Simulation summary

Crystal; Space group; Case; Functional; Remark; Smallest-magnitude principal value of the ¹⁷O hyperfine tensor [MHz]; Principal component of A(¹⁷O) with the second-largest magnitude [MHz]; Largest-magnitude principal value of the ¹⁷O hyperfine tensor [MHz]; Core spin-polarisation contribution to A_iso(¹⁷O) [MHz]
monoclinic HfO2; P21/c; interstitial B, charge +2, spin 1/2, about C1 symmetry, nucleus: O with 1 B at 1.48 Å and 3 Hf at 2.20 to 2.26 Å, 1.48 Å from the atom with the most spin; hybrid DFT (HSE06); this charge is never the stable one; -10.2; -10.5; -28.6; 3.91
alpha-quartz SiO2; P3221; N on O's site, charge 0, spin 1/2, about C1 symmetry, nucleus: O with 2 Si at 1.61 Å, 2.69 Å from the atom with the most spin, the lower in isotropic coupling's size of 2 such; hybrid DFT (HSE06); -; -0.89; -1.37; -4.48; 0.58
α-Al2O3; R-3c; substitutional Zn on the Al site (ZnAl), charge 0, spin 1/2, about C1 symmetry, nucleus: O with 3 Al at 1.85 to 1.94 Å and 1 Zn at 2.11 Å, 2.6 Å from the atom with the most spin; hybrid DFT (HSE06); -; 4.15; 4.23; -43.4; 13.0